DFT results

[LAK on r2SCAN geometries] amorphous form of InGaZnO4, Zn atom (neighbours O at 1.95, 1.96 and 2.01 Å; H at 1.64 Å; nearest metal Ga at 2.83 Å; 1.64 Å from the defect) at interstitial H (charge -1; as H on metal; nearest metals Zn at 1.7 Å, Ga at 1.7 Å, Ga at 3.1 Å, In at 3.4 Å and In at 3.4 Å) (remark: such values missed their lab check; a learned potential made the glass; usually not the lowest form at this charge; includes a lasting rearrangement of the glass): ⁶⁷Zn C_Q = 21.1 MHz, η (EFG) = 0.72
[LAK on r2SCAN geometries] amorphous gallium zinc oxide with an atomic Ga:Zn ratio of 1:5, Zn atom (bonded to 4 O; 2.42 Å from the defect) at interstitial H (charge +1; as a hydroxyl; nearest metals Zn at 2.3 Å, Zn at 2.4 Å, Zn at 2.5 Å, Zn at 2.7 Å and Zn at 2.7 Å) (remark: such values missed their lab check; a learned potential made the glass; includes a lasting rearrangement of the glass; the sign means little, as η is near 1): ⁶⁷Zn C_Q = 39.0 MHz
[r²SCAN] a-InGaZnO (In:Ga:Zn = 1:1:2), Zn atom (bonded to 4 O; 2.26 Å from the defect) at an O vacancy (charge 0; the missing O was bonded to 1 In, 1 Ga and 2 Zn; nearest metals Zn at 1.6 Å, In at 1.9 Å, Zn at 2.3 Å, Ga at 2.5 Å and Zn at 3.2 Å) (remark: such values missed their lab check; a learned potential made the glass; it may ionize in a larger cell; includes a lasting rearrangement of the glass): ⁶⁷Zn C_Q = 26.2 MHz, η (EFG) = 0.80
[LAK on r2SCAN geometries] amorphous In-Zn oxide (In:Zn = 1:5), Zn atom (bonded to 4 O and 1 H; to 4 O without the defect; 1.90 Å from the defect) at interstitial H (charge -1; as H on metal; nearest metals Zn at 1.6 Å, Zn at 1.9 Å, Zn at 2.4 Å, Zn at 2.4 Å and Zn at 2.9 Å) (remark: such values missed their lab check; a learned potential made the glass; usually not the lowest form at this charge): ⁶⁷Zn C_Q = -24.2 MHz
[LAK on r2SCAN geometries] amorphous In-Ga-Zn oxide (In:Ga:Zn = 1:3:6), Zn atom (bonded to 4 O and 1 H; to 5 O without the defect; 1.68 Å from the defect) at an O vacancy holding two H (charge 0; as two H on metals; the missing O was bonded to 1 Ga and 3 Zn; nearest metals Ga at 1.9 Å, Zn at 2.0 Å, Zn at 2.0 Å, Zn at 2.3 Å and Ga at 3.4 Å) (remark: such values missed their lab check; a learned potential made the glass): ⁶⁷Zn C_Q = 18.8 MHz
[HSE06 on r2SCAN geometries] amorphous indium zinc oxide with an atomic In:Zn ratio of 1:3, Zn atom (bonded to 4 O; 2.25 Å from the defect) at an O vacancy (charge +2; the missing O was bonded to 1 In and 3 Zn; nearest metals In at 2.1 Å, Zn at 2.3 Å, Zn at 2.7 Å, Zn at 3.1 Å and Zn at 3.2 Å) (remark: such values missed their lab check; a learned potential made the glass): ⁶⁷Zn C_Q = 42.1 MHz
[r²SCAN] amorphous gallium zinc oxide with an atomic Ga:Zn ratio of 1:1, Zn atom (bonded to 4 O; 3.78 Å from the defect) at an O vacancy holding one H (charge +1; as H on metal; the missing O was bonded to 2 Ga and 2 Zn; nearest metals Zn at 1.6 Å, Zn at 1.9 Å, Ga at 3.1 Å, Zn at 3.1 Å and Ga at 3.2 Å) (remark: such values missed their lab check; a learned potential made the glass; includes a lasting rearrangement of the glass): ⁶⁷Zn C_Q = 14.3 MHz, η (EFG) = 0.51
[r²SCAN] a-InGaZnO (In:Ga:Zn = 4:2:3), Zn atom (bonded to 5 O at 1.93 to 2.48 Å), defect-free, melt-quenched sample 5 (remark: such values missed their lab check; a learned potential made the glass): ⁶⁷Zn C_Q = -18.1 MHz, η (EFG) = 0.57